[DFT (LDA)] MnCoPtAl (F-43m), (110)-oriented surface, 8.4 Å thick: magnetic moment per atom = 1.16 Bohr magnetons per atom
[WC] K4H3F (Pm-3m), F-site O (O(F)), 1-in-4 replacement: total spin moment per cell = 1 Bohr magnetons, highest spin magnetic moment among all atomic sites = 0.657 Bohr magnetons
[r2SCAN+rVV10] CaMnF6 (P312), Ca-site Bi (Bi(Ca)), 1-in-6 replacement: total spin moment per cell = 19 Bohr magnetons, highest spin magnetic moment among all atomic sites = 2.721 Bohr magnetons
[MS0] Cs2TlSb (P21/m), (010)-oriented surface, 4.7 Å thick: conduction band minimum below the vacuum level = 1.58 eV
[vdW-DF2] Ti2InAl (P4/mmm): D(E) averaged from about 0.4 eV below to about 0.4 eV above EF = 0.882 states/eV per atom
[PET-OMat-S (machine-learned potential)] K3In2Br5 (I4/mmm): V/N = 37.6 Å³/atom
[HISS] Fe4Pt4Ni (I4/mmm), (110)-oriented surface, 11.4 Å thick: E_vac − EF = 4.45 eV
[DFT-HSE06] TaB2 (P-3m1), Ta-site Rh (Rh(Ta)), 1-in-18 replacement (remark: doubtful: it includes the strain energy of another functional's geometry): substitution energy E_sub = 1.30 eV
[DFT-r2SCAN] Cs4Cl3Br (Pm-3m), neutral Cl vacancy, 32-atom cell, from the pure elements: E_f = 4.68 eV
[r2SCAN+SOC] LaIr2Al3 (Cmcm), neutral native Al interstitial (Al(i)), 24-atom simulation cell: D(E) averaged from about 0.4 eV below to about 0.4 eV above EF = 0.402 states/eV per atom
[DFT-PBEsol] Cs2PdTeO6 (P-3m1) (remark: doubtful): harmonic average of the effective mass of holes over crystal directions = 5.198 mₑ
[DFT-r2SCAN] Zn2PN3 (Cm): unit-cell parameter a = 5.449 Å, unit-cell parameter b = 9.335 Å, lattice parameter c = 4.927 Å
[DFT-r2SCAN] NaMgCuF6 (P312), (11-20)-oriented surface, 5.1 Å thick (remark: doubtful: the run may have ended in a false, metastable or unconverged electronic or spin state): magnetic moment per atom = 0.00 Bohr magnetons per atom
[DFT-r2SCAN] Ag2Cu5 (I4/mmm), (101)-oriented surface, 8.2 Å thick: E_vac − EF = 4.35 eV
[DFT-r2SCAN] BeZn4S5 (I-4m2), (100)-oriented surface, 3.7 Å thick: conduction band minimum below the vacuum level = 2.77 eV
[PET-OMat-S (machine-learned potential)] YHfZn6 (P-6m2): V/N = 17.4 Å³/atom
[PET-MAD-S 1.6 (machine-learned potential)] GaB2As2Sb (Cm), neutral As vacancy, 30-atom cell, from the pure elements (remark: doubtful: a label or description may not fit the structure that was computed): E_f = 0.97 eV
[SevenNet-l3i5 (machine-learned potential)] Nb3Pd2 (I4/mmm), (101)-oriented surface, 11.0 Å thick: surface energy per unit area = 1.80 J/m²
[r2SCAN+SOC] Hf2AsP (R-3m): D(E) averaged from about 0.4 eV below to about 0.4 eV above EF = 0.389 states/eV per atom
[HISS] SrMg2Ag4 (I4/mmm) (remark: doubtful): D(E) averaged from about 0.2 eV below to about 0.2 eV above EF = 0.287 states/eV per atom
[DFT-r2SCAN] BaAgSi (P63/mmc), (11-20)-oriented surface, 4.4 Å thick: surface energy per unit area = 0.77 J/m²
[DFT-PBEsol] Mo2C (P-31m), Pb substituting for Mo, 1 in 18: substitution energy E_sub = 4.24 eV
[DFT-HSE06] NpN (Fm-3m), (001) surface, 4.8 Å film (remark: doubtful: the cells may be in different spin or electronic states, so their differences needn't come from the stated change): D(E) averaged from about 0.2 eV below to about 0.2 eV above EF = 0.266 states/eV per atom, spin polarization P close to the Fermi level = 82.35 %, highest spin magnetic moment among all atomic sites = 3.022 Bohr magnetons
[rVV10] NiBi2F8 (C2/m) (remark: not the ground state): V/N = 13.3 Å³/atom